Calculations on an O atom (bonded to 1 Ga and 2 Zn; 3.17 Å from the defect) at interstitial H (charge -1; as H on metal; nearest metals Zn at 1.6 Å, Zn at 1.9 Å, Zn at 2.7 Å, Ga at 2.9 Å and Zn at 3.3 Å) in amorphous In-Ga-Zn oxide (In:Ga:Zn = 1:3:6) with DFT (r2SCAN) (remark: such values missed their lab check; a learned potential made the glass; usually not the lowest form at this charge; includes a lasting rearrangement of the glass) yield a quadrupole coupling C_Q of ¹⁷O of 5.32 MHz and a field-gradient asymmetry η of 0.26.